At the DFT (r2SCAN) level, a thin film exposing the (010) face of Fe-Pd compound FePd₅ (roughly 11 angstroms thick) shows a work function φ of 4.86 eV.
At the DFT (PBEsol) level, tetragonal Pt-Ni compound Pt₂Ni₃(110) surface (I4/mmm) (slab thickness = 3.8 Å) shows a work function φ of 5.51 eV.
According to DFT (PBEsol), a thin film exposing the (010) face of Sc₃Sb₂Te (approximately 12 Å thick, {110} in cubic notation) has a work function φ of 4.08 eV.
According to DFT (PBEsol), tetragonal Ag₂CuSbSe₄(100) surface (I-42m) (slab thickness = 14.3 Å) has a work function φ of 4.96 eV.